monoclinic HfO2 in No. 14, substitutional La impurity at the Hf site adjacent to a substitutional La impurity at the Hf site, charge -1, spin 1/2, about C1 symmetry, nucleus: O with 3 Hf at 2.05 to 2.17 Å, 2.8 Å from the atom with the most spin / r2SCAN on HSE06 geometries (remark: this charge is never the stable one) / e²qQ/h for ¹⁷O 1.22 MHz / local spin population from Voronoi analysis 0.039 electrons
rutile SnO2 in P42/mnm, W on Sn's site, charge +1, spin 1/2, about D2h symmetry, nucleus: O with 1 W at 1.95 Å and 2 Sn at 2.15 Å, 1.95 Å from the atom with the most spin, mean of 2 alike / r2SCAN on HSE06 geometries (remark: sensitive to the k-mesh) / e²qQ/h for ¹⁷O 3.72 MHz / local spin population from Voronoi analysis -0.005 electrons
sapphire (Al2O3), substitutional Pd impurity at the Al site, charge 0, spin 1/2, about C1 symmetry, nucleus: O with 3 Al at 1.87 to 2.02 Å and 1 Pd at 2.01 Å, 2.01 Å from the atom with the most spin, mean of 3 alike / r2SCAN on HSE06 geometries / e²qQ/h for ¹⁷O -4.25 MHz / local spin population from Voronoi analysis 0.019 electrons
ordered Hf0.5Zr0.5O2 in No. 7, substitutional Y impurity at the Zr site adjacent to interstitial H, polar orthorhombic phase, Hf and Zr in alternate (001) planes, charge +1, spin 1/2, about C1 symmetry, nucleus: O with 2 Hf at 2.06 to 2.33 Å, 1 Zr at 2.20 Å and 1 O at 2.34 Å, 2.34 Å from the atom with the most spin / r2SCAN on HSE06 geometries (remark: a lower, rearranged state exists) / e²qQ/h for ¹⁷O -5.09 MHz / local spin population from Voronoi analysis 0.338 electrons
monoclinic ZrO2 in No. 14, substitutional F impurity at the O site adjacent to a substitutional N impurity at the O site, charge +1, spin 1/2, on the O site with 3 Zr at a mean 2.09 Å and the O site with 3 Zr at a mean 2.09 Å, about C1 symmetry, nucleus: O with 3 Zr at 2.04 to 2.18 Å, 2.73 Å from the atom with the most spin / r2SCAN on HSE06 geometries (remark: this charge is never the stable one; the sign means little, as η is near 1) / e²qQ/h for ¹⁷O -0.71 MHz
bixbyite Y2O3, substitutional Cl impurity at the O site, charge 0, spin 1/2, about C1 symmetry, nucleus: O with 4 Y at 2.21 to 2.28 Å, 4.18 Å from the atom with the most spin / r2SCAN on HSE06 geometries / e²qQ/h for ¹⁷O -0.97 MHz / local spin population from Voronoi analysis 0.066 electrons
zircon (ZrSiO4), substitutional Al impurity at the Si site adjacent to a substitutional Y impurity at the Zr site, charge -1, spin 1/2, about Cs symmetry, nucleus: O with 1 Si at 1.63 Å and 2 Zr at 2.13 to 2.31 Å, 2.74 Å from the atom with the most spin, mean of 2 alike / r2SCAN on HSE06 geometries / e²qQ/h for ¹⁷O 2.61 MHz / local spin population from Voronoi analysis 0.042 electrons
B1 MgO, substitutional Li impurity at the Mg site adjacent to a substitutional Na impurity at the Mg site, charge -1, spin 1/2, about Cs symmetry, nucleus: O with 4 Mg at 2.00 to 2.05 Å, 1 Li at 2.11 Å and 1 Na at 2.20 Å, 3.27 Å from the atom with the most spin / r2SCAN on HSE06 geometries (remark: HSE06, which gave the structure, may spread the hole too far) / e²qQ/h for ¹⁷O 1.08 MHz / local spin population from Voronoi analysis 0.072 electrons
quartz (SiO2) in No. 154, substitutional Al impurity at the Si site adjacent to interstitial K, charge +1, spin 1/2, about C1 symmetry, nucleus: O with 1 Si at 1.63 Å, 1 Al at 1.75 Å and 1 K at 2.87 Å, 2.37 Å from the atom with the most spin / r2SCAN on HSE06 geometries (remark: HSE06, which gave the structure, may spread the hole too far) / e²qQ/h for ¹⁷O 5.35 MHz / local spin population from Voronoi analysis 0.340 electrons
anatase TiO2, substitutional Y impurity at the Ti site, charge 0, spin 1/2, about C2v symmetry, nucleus: O with 3 Ti at 1.91 to 2.00 Å, 2.67 Å from the atom with the most spin, mean of 4 alike / r2SCAN on HSE06 geometries (remark: a lower, rearranged state exists; the sign means little, as η is near 1) / e²qQ/h for ¹⁷O 1.06 MHz
β-Ga2O3 in C2/m, Fe on Ga's site next to Zr on Ga's site, charge +1, spin 5/2, on the Ga site with 6 O at a mean 2.00 Å and the Ga site with 6 O at a mean 2.00 Å, about C1 symmetry, nucleus: O with 1 Ga at 1.85 Å, 1 Fe at 2.01 Å and 1 Zr at 2.01 Å, 2.01 Å from the atom with the most spin / r2SCAN on HSE06 geometries / e²qQ/h for ¹⁷O -3.64 MHz / local spin population from Voronoi analysis 0.115 electrons
hafnon (HfSiO4), substitutional Ni impurity at the Hf site, charge 0, spin 1, about C1 symmetry, nucleus: O with 1 Si at 1.63 Å, 1 Hf at 2.06 Å and 1 Ni at 2.14 Å, 2.14 Å from the atom with the most spin / HSE06 hybrid DFT (remark: the sign means little, as η is near 1) / e²qQ/h for ¹⁷O 3.36 MHz / ηQ 0.93
wurtzite ZnO, substitutional Mo impurity at the Zn site, charge +2, spin 1, about C3v symmetry, nucleus: O with 1 Mo at 1.91 Å and 3 Zn at 2.05 to 2.13 Å, 1.91 Å from the atom with the most spin, mean of 3 alike / r2SCAN on HSE06 geometries / e²qQ/h for ¹⁷O 2.58 MHz / local spin population from Voronoi analysis 0.064 electrons
ZnGaInO4 in No. 10, substitutional Li impurity at the Zn site adjacent to a Zn antisite on the Ga site, Ga and Zn ordered in rows, charge +1, spin 3/2, about C1 symmetry, nucleus: O with 1 Ga at 1.91 Å, 1 Li at 1.97 Å and 1 Zn at 2.03 Å, with the most spin / r2SCAN on HSE06 geometries / e²qQ/h for ¹⁷O -11.3 MHz / local spin population from Voronoi analysis 0.724 electrons
c-BN, substitutional O impurity at the N site adjacent to a vacancy on the B sublattice, charge 0, spin 1, about C3v symmetry, nucleus: O with 3 B at 1.53 Å, part of the defect, 2.8 Å from the atom with the most spin / r2SCAN on HSE06 geometries / e²qQ/h for ¹⁷O 8.12 MHz / local spin population from Voronoi analysis 0.003 electrons
bixbyite In2O3, substitutional Ga impurity at the In site adjacent to a substitutional Mg impurity at the In site, charge 0, spin 1/2, on the In site with 6 O at a mean 2.18 Å and the In site with 6 O at a mean 2.19 Å, about C1 symmetry, nucleus: O with 1 Ga at 2.15 Å, 1 Mg at 2.15 Å and 1 In at 2.33 Å, with the most spin / r2SCAN on HSE06 geometries (remark: a lower, rearranged state exists) / e²qQ/h for ¹⁷O -11.2 MHz / local spin population from Voronoi analysis 0.676 electrons